Computed values

Task: estimate the PBEsol result for YNiAlGa [#36].
Answer: density of states within about 0.2 eV of the Fermi energy 0.434 states/eV per atom, G_VRH 56.65 GPa, VRH Young's modulus 142.9 GPa, Voigt-Reuss-Hill Poisson ratio ν_VRH 0.261, longitudinal sound velocity v_l (polycrystalline) 5.421 km s⁻¹ and transverse elastic wave velocity in the polycrystal 3.083 km s⁻¹

Task: estimate the LDA result for Cu6Pb [R-3m].
Answer: density of states within about 0.2 eV of the Fermi energy 0.284 states/eV per atom

Q: What does r²SCAN-L give for Fe3Pt2Ni [#12] (P = 9 GPa)?
A: The density of states within about 0.2 eV of the Fermi energy is 0.582 states/eV per atom, the spin polarization ratio near the Fermi energy is -52.78 % and the maximum local spin moment is 2.825 Bohr magnetons.

Q: What does MVS give for WMoPd4 [P4/mmm] (+3% shear strain between [001] and [110])?
A: The density of states within about 0.2 eV of the Fermi energy is 0.719 states/eV per atom.